Calculated properties

## elementary step CH<sub>3</sub>C(O)CHC(CH<sub>2</sub>)O* → CH<sub>3</sub>CCHC(CH<sub>2</sub>)O* + O* at the Ni/Si-terminated (111) surface of NiSi
rev-vdW-DF2 results
remark: this method missed its lab check; the barrier may be far too high, as the path may not begin at the reactant's lowest pose
activation barrier from the adsorbed reactant: 0.74 eV

## reaction Rh(cod)(Cp)* → Rh(cyclo[CH2CH2CHCHCH2CHCHCH])(Cp)* + H* on Rh(111) precovered with 5.7 NH per nm², 1.57 nm² cell, cod: 1,5-cyclooctadiene
optB88-vdW//rev-vdW-DF2 results
remark: the same calculation in rev-vdW-DF2 missed its lab check on clean surfaces' barriers
activation barrier from the adsorbed reactant: 1.48 eV
energy of the transition state relative to the gas-phase reactant: 0.24 eV

## reaction C2* → 2 C* on Ni-terminated δ-Ni2Si(100) (axes b < a < c)
RPBE//rev-vdW-DF2 results
remark: the surface itself rearranges
activation barrier from the adsorbed reactant: 2.25 eV

## the reaction SiBr3Cl* → SiBr3* + Cl* on Si-terminated TiSi(210) (axes b < c < a)
rev-vdW-DF2 results
remark: this method missed its lab check; the path may rise further; only an estimate, as no saddle converged
activation barrier from the adsorbed reactant: 0.18 eV
energy of the transition state relative to the gas-phase reactant: -0.57 eV

## reaction Mo(N(CH3)2)4* → Mo(N(CH3)2)3* + N(CH3)2* on Si-terminated tetragonal MoSi2(112) precovered with 3.6 N(CH3)2 per nm², periodic surface cell of 1.65 square nanometres
rev-vdW-DF2 results
remark: this method missed its lab check on clean surfaces' barriers; DFT didn't follow the whole path
activation barrier from the adsorbed reactant: 2.16 eV
energy of the transition state relative to the gas-phase reactant: 1.43 eV

## Ta(CH<sub>3</sub>C(CH<sub>2</sub>)CH<sub>3</sub>)I4* dissociation to TaI<sub>4</sub>* and CH<sub>3</sub>C(CH<sub>2</sub>)CH<sub>3</sub>* on Al-terminated Al<sub>3</sub>Ta(110)
optB88-vdW//rev-vdW-DF2 results
remark: the same calculation in rev-vdW-DF2 missed its lab check; close to its periodic image, so may depend on the cell's size
activation barrier from the adsorbed reactant: 0.18 eV

## the reaction CHCCHCCH* → CHCCH* + CHC* on Mo(110)
RPBE//rev-vdW-DF2 results
remark: the barrier may be too low, as DFT didn't follow the whole path
activation barrier from the adsorbed reactant: 1.16 eV

## loss of one H atom from adsorbed SiHI<sub>3</sub> to the surface, forming SiI<sub>3</sub>* and H*, on Si-terminated WSi<sub>2</sub>(112) in the tetragonal phase
RPBE//rev-vdW-DF2 results
remark: a pose with a barely broken bond is lower; further bonds break past the saddle; the reactant is unbound in this method, so this means little
activation barrier from the adsorbed reactant: 0.27 eV

## the reaction Ti(CH3)Cp2* → Ti(CH3)(Cp)* + (Cp)* on Al-terminated Al3Ti(110)
RPBE//rev-vdW-DF2 results
remark: DFT didn't follow the whole path
activation barrier from the adsorbed reactant: 1.16 eV

## Cp(ads) → cyclo[CCHCHCHCH](ads) + H(ads) on CoSi(100) (Co/Si termination)
r2SCAN+rVV10//rev-vdW-DF2 results
remark: the same calculation in rev-vdW-DF2 missed its lab check; the barrier may be too low, as DFT didn't follow the whole path; the slab's lower magnetic state isn't used
activation barrier from the adsorbed reactant: 1.03 eV

## the reaction H2O* → OH* + H* on Si-terminated NiSi2(111)
RPBE//rev-vdW-DF2 results
activation barrier from the adsorbed reactant: 0.60 eV
energy of the transition state relative to the gas-phase reactant: 0.65 eV

## MoCl<sub>3</sub>(ad) → MoCl<sub>2</sub>(ad) + Cl(ad) on β-Mo<sub>2</sub>N(001) (Mo/N-terminated)
optB88-vdW//rev-vdW-DF2 results
remark: the same calculation in rev-vdW-DF2 missed its lab check
activation barrier from the adsorbed reactant: 0.00 eV